DFT results

* MgNb2O6 (space group Pbcn), electrons as charge carriers: HSE06 + spin-orbit coupling (remark: The electrons are so heavy that they may hop rather than move in bands, which the calculation assumes) largest ratio of power factor to scattering time at 600 K 14 ×10¹⁰ W/(m K² s)
* La2Fe2S5 (space group Cmc21): r2SCAN shifted to the HSE06 gap α_dir(589 nm) 32 per μm